Calculated properties

At the DFT (r2SCAN) level, YTi2Ir2 (I4/mmm) shows a lattice parameter along the a axis of 4.231 Å, a unit-cell parameter c of 10.72 Å, a density of 9.851 g/cm3, an avg. NN distance rNN of 2.680 Å and a minimum nearest-neighbour distance of 2.536 Å.

According to DFT-PBEsol, BaV₂F₆ (P-31m) (remark: not the ground state) has a highest spin magnetic moment among all atomic sites of 2.365 μ_B.

At the DFT-PBEsol level, Ge at the N position (Ge_N) in cesium nitrite (P3₁21) (16.7% Ge doping) shows a net spin magnetization integrated over the cell of 1 μ_B and a highest spin magnetic moment among all atomic sites of 0.197 μ_B.

According to HSEsol, Au at the Ag position (Au_Ag) in ScPd₉Ag₂ (P4/mmm) (substitution level 1/8) has a density of states N(E) averaged over approximately EF ± 0.4 eV of 0.620 states/eV per atom.

At the DFT (r2SCAN) level, I substituting for Cl (next to 1 Au) in Cs2AgAuCl6 (I4/mmm) (1 in 18) shows a lattice parameter along the a axis of 7.372 Å, a unit-cell parameter c of 11.21 Å and a volumetric strain based on volume per atom of 2.919 %.

According to DFT (LDA), Si at the Ga position (Si_Ga) (site 1 of 2) in ordered In₀.₂Ga₀.₄Al₀.₄Sb (Cm) (substitution level 1/6) has a calculated ε(lowest unoccupied) − ε(highest occupied) of 0.000 eV.

According to PET-OMat-S (machine-learned potential), Sr2AuN (R3m) has a min. optical phonon freq. at Γ (imag. as negative) of 59.69 cm^-1.

According to DFT-PBEsol, a neutral Co vacancy (V_Co) (site 3 of 3) in Co₃Ni₅ (Pmm2) (calculated in a cell of 32 atoms) has a density of states N(E) averaged over approximately EF ± 0.4 eV of 1.246 states/eV per atom, a spin polarisation in the vicinity of the Fermi level of -65.29 %, a net spin magnetization integrated over the cell of 31.2 μ_B and a highest spin magnetic moment among all atomic sites of 1.779 μ_B.

At the MACE-MPA-0 (machine-learned potential) level, a neutral Sb-on-Zn antisite (Sb_Zn) in Sr₂ZnNSb (P2₁/m) (30-atom cell, μi = μi(pure element)) shows an energy of formation of 0.98 eV.

According to SevenNet-l3i5 (machine-learned potential), Br at the Se position (Br_Se) in ordered GeSe₀.₂₅Te₀.₇₅ (Pm) (substitution level 1/4) has a substitution energy E_sub of 0.06 eV.

At the HSEsol level, NbRhNi (Amm2) shows a density of states N(E) averaged over approximately EF ± 0.2 eV of 0.392 states/eV per atom.

At the DFT-PBEsol level, neutral N at an interstitial site (Nᵢ) in Zr₆CO (R32) (calculated in a cell of 32 atoms) shows a density of states N(E) averaged over approximately EF ± 0.4 eV of 0.814 states/eV per atom.

According to DFT (r2SCAN), the (10-10) facet of MgYTl (P-62m) (19.4 Å thin film) has an avg. NN distance rNN of 3.010 Å, a separation of the film's two opposite outermost atomic planes of 18.30 Å and a minimum nearest-neighbour distance of 2.912 Å.

At the DFT (r2SCAN) level, MnFe₃ (P4/mmm) (remark: doubtful: it includes the strain energy of another functional's geometry) shows a formation enthalpy of 0.16 eV/atom.

At the r²SCAN+D4 level, a neutral Al vacancy (V_Al) (site 2 of 4) in ordered In₀.₃₇₅Ga₀.₁₂₅Al₀.₅N (P3m1) (calculated in a cell of 48 atoms) (remark: doubtful: the moment doesn't fit the electron count, so bands are partly filled on this k-mesh) shows a calculated ε(lowest unoccupied) − ε(highest occupied) of 0.000 eV.

According to PET-OMAD-S (machine-learned potential), YMoN₃ (C2/c) has an atomic volume of 14.4 Å^3/atom.

According to DFT (r2SCAN), TbNi₂Si₂ (I4/mmm) has a density of states N(E) averaged over approximately EF ± 0.2 eV of 1.554 states/eV per atom, a spin polarisation in the vicinity of the Fermi level of -66.98 % and a highest spin magnetic moment among all atomic sites of 5.935 μ_B.

At the DFT-PBEsol level, neutral Xe at an interstitial site (Xeᵢ) in PtRh₂S₄ (I4₁/amd) (28-atom cell, μi = μi(pure element)) shows an energy of formation of 7.19 eV.

According to MEAM (force field), CoCu₃ (C2/m) has a min. optical phonon freq. at Γ (imag. as negative) of 121.7 cm^-1.

According to hybrid DFT (HSE06), a neutral Au vacancy (V_Au) (8-fold site) in Sr₂Au₃Ga₄Bi (P-4m2) (calculated in a cell of 30 atoms) has a density of states N(E) averaged over approximately EF ± 0.4 eV of 0.306 states/eV per atom.

At the DD-PBE0 level, a neutral native Sr interstitial (Srᵢ) in NaSr₄B₃N₆ (Im-3m) (calculated in a cell of 28 atoms) shows a calculated largest gap near EF of 1.751 eV and a calculated ε(lowest unoccupied) − ε(highest occupied) of 1.727 eV.

According to DFT-PBEsol, the (10-10) facet of TaReSi (P-62m) (17.8 Å thin film) has a density of states N(E) averaged over approximately EF ± 0.2 eV of 0.504 states/eV per atom.

According to HISS, the (100) surface of InAlSe2 (P-1) (9.9 Å film) has an ionization potential (IP) of 5.35 eV.

At the DFT (LDA) level, Mn₅Fe (Cmmm) shows a density of states N(E) averaged over approximately EF ± 0.2 eV of 1.578 states/eV per atom and a highest spin magnetic moment among all atomic sites of 0.000 μ_B.

According to OFR2, Zr at the Hf position (Zr_Hf) in HfVCo₄ (F-43m) (substitution level 1/4) (remark: doubtful: it includes the strain energy of another functional's geometry) has a substitution energy E_sub of 0.20 eV.

At the DFT (r2SCAN) level, the (101) facet of U₂O₂Te (I4/mmm) (11.1 Å thin film) shows a total magnetic moment per atom of 1.20 Bohr magnetons per atom.

According to hybrid DFT (HSE06), RbLiH₂BrCl₃ (P1) has a calculated band-gap energy of 5.93 eV.

According to hybrid DFT (HSE06), the (100) surface of Ag2CdSiTe4 (I-42m) (6.3 Å film) has a calculated band-gap energy of 2.25 eV.

According to PET-OMAD-S (machine-learned potential), a neutral Ga vacancy (V_Ga) (site 1 of 2) in Ga₂Al₃BAs₆ (Pm) (24-atom cell, μi = μi(pure element)) (remark: doubtful: the cell, or its vacuum, may be too small for this result) has an energy of formation of 2.14 eV.

At the MS-PBEl level, TaNiSi (R-3m) (remark: doubtful: it includes the strain energy of another functional's geometry) shows a formation enthalpy of -0.14 eV/atom.

According to hybrid DFT (HSE06), a neutral Se-on-Nb antisite in NbNi2Te2Se (P-1) (36-atom cell) has a density of states N(E) averaged over approximately EF ± 0.4 eV of 0.351 states/eV per atom.

According to DFT (LDA), Ga substituting for Al in Y3AlN (Pm-3m) (1 in 7) has a density of states N(E) averaged over approximately EF ± 0.4 eV of 0.386 states/eV per atom.